Simulation summary

When Ga4In9Mg11 [Cmmm] is calculated with r²SCAN, the Drude plasma energy ħΩ_p is 6.27 eV, the root-mean-square Fermi velocity is 9.96 ×10⁵ m/s, the ρ0 × λ is 13.5 ×10⁻¹⁶ Ω m², the ħω_p,min is 5.45 eV, the largest intraband plasma frequency is 7.17 eV and the resistivity–mean free path product along the best axis is 10.7 ×10⁻¹⁶ Ω m².

When Cl5K2NaSn [Cmc21] is calculated with r2SCAN+rVV10, the mean atomic volume is 28.3 Å3/atom.

We ran r²SCAN on YMg3Pd2 [Immm] and found that its n(Y 4d) per atom summed over filled states is 2.2, its occupied Y 4d band center relative to the Fermi level is -2.26 eV, its n(Pd 4d) per atom summed over filled states is 9.6 and its occupied Pd 4d band center relative to the Fermi level is -3.35 eV.

When F6FrTc [R-3m] is calculated with r2SCAN shifted to the HSE06 gap, the computed absorption threshold measured from the band-gap energy is 0.08 eV, the optical absorption edge at 10 μm⁻¹ (direct transitions only) is 5.37 eV, the α_dir(589 nm) is 2.6 per μm and the ideal solar cell efficiency for a 0.5 μm thick absorber with direct absorption only is 6.2 %.

When C15 Cr2Nb [Fd-3m] is calculated with r²SCAN, the n(Nb 4d) per atom summed over filled states is 4.1, the occupied Nb 4d band center relative to the Fermi level is -2.40 eV, the n(Cr 3d) per atom summed over filled states is 5.2 and the occupied Cr 3d band center relative to the Fermi level is -2.13 eV.

We ran HSE06 on La11V12O36 [P1] and found that its largest magnitude of the magnetisation integrated over one V-centred atomic sphere is 1.49 Bohr magnetons.

We ran r²SCAN on In2Mg3Rh2 [R-3m] and found that its shortest Rh–In distance is 2.67 angstrom, its shortest Mg–Rh distance is 2.71 angstrom and its first-neighbor distance r(Mg–Mg) is 2.89 angstrom.

When Cl6TiTl2 [Fm-3m] is calculated with r2SCAN+rVV10, the shortest Ti–Cl distance is 2.34 angstrom and the shortest Tl–Cl distance is 3.43 angstrom.

When Na6Cu9(PO4)8 [P-1] is calculated with r²SCAN, the magnetic moment per atom is 0.02 μB per atom.

When La3OPSb [P21/m] is calculated with r2SCAN+rVV10, the mean interband ε″ (800–2500 nm) is 5.5.

When Br6KLiPt [P312] is calculated with r2SCAN+rVV10, the mean atomic volume is 30.5 Å3/atom.

When MgHfN2 [R-3m] is calculated with r²SCAN, the n(Hf 5d) per atom summed over filled states is 2.1, the occupied Hf 5d band center relative to the valence band maximum is -3.37 eV, the n(N 2p) per atom summed over filled states is 4.5 and the occupied N 2p band center relative to the valence band maximum is -2.55 eV.

We ran r2SCAN shifted to the HSE06 gap with spin–orbit coupling on FIRa [P4/nmm] and found that its refractive index in the long-wavelength limit is 1.89, its ion-clamped dielectric constant is 3.58, its index of refraction at 589 nm is 1.93, its long-wavelength birefringence is 0.008, its Δn at 589 nm is 0.009 and its Abbe number is 32.

When V3Cr2Co [P4/mmm] is calculated with r²SCAN, the site-projected magnetic moment of Cr is -1.47 Bohr magnetons and the site-projected magnetic moment of Co is 1.16 Bohr magnetons.

When Na3Cr3TiSe8 [R-3m] is calculated with r²SCAN, the hole effective mass in the ab plane is 0.64 m_0 and the hole mass parallel to the c-axis is 13 m_0.

We ran r2SCAN with spin–orbit coupling on Cl4Fr2I2Pd [I4/mmm] and found that its energy separation of the spin-split valence bands is 0.00 meV, its valence-band spin-splitting coefficient α is 0.00 eV Å, its conduction-band spin splitting is 0.00 meV and its spin-splitting coefficient αCB is 0.00 eV Å.

We ran r²SCAN on Cr3Co2N [P4132] and found that its incompressibility is 176 GPa.

We ran r²SCAN on MnCoPt6 [C2/m] and found that its magnitude of e²qQ/h at the Co site is 57.9 MHz and its highest zero-field quadrupole resonance frequency of the Co nuclei is 12.4 MHz.

When W2Rh5Pt5 [C2/m] is calculated with r²SCAN, the Drude plasma energy ħΩ_p is 3.34 eV, the root-mean-square Fermi velocity is 2.86 ×10⁵ m/s, the ρ0 × λ is 13.8 ×10⁻¹⁶ Ω m², the ħω_p,min is 2.95 eV, the largest intraband plasma frequency is 3.72 eV and the resistivity–mean free path product along the best axis is 10.9 ×10⁻¹⁶ Ω m².

When AmCe2O6 [P-3m1] is calculated with r²SCAN, the magnetic moment per atom is 0.56 μB per atom.

We ran r2SCAN+rVV10 on In2Te3 [Imm2] and found that its incompressibility is 25 GPa.

We ran r2SCAN+U on ferrobustamite (Ca5FeO18Si6) and found that its magnetic moment per atom is 0.13 μB per atom.

We ran r²SCAN on Al2Ir2MgMnTi2 [P-4m2] and found that its n(Ti 3d) per atom summed over filled states is 3.0, its occupied Ti 3d band center relative to the Fermi level is -2.33 eV, its n(Mn 3d) per atom summed over filled states is 5.6, its occupied Mn 3d band center relative to the Fermi level is -3.11 eV, its n(Ir 5d) per atom summed over filled states is 8.1 and its occupied Ir 5d band center relative to the Fermi level is -3.53 eV.

We ran r2SCAN+rVV10 on C6H4CuN6O2 [P21/m] and found that its principal component of the electric field gradient at the copper site is -12.0 ×10²¹ V/m², its Cu quadrupolar asymmetry parameter ηQ is 0.06, its magnitude of e²qQ/h at the Cu site is 63.8 MHz and its highest zero-field quadrupole resonance frequency of the Cu nuclei is 31.9 MHz.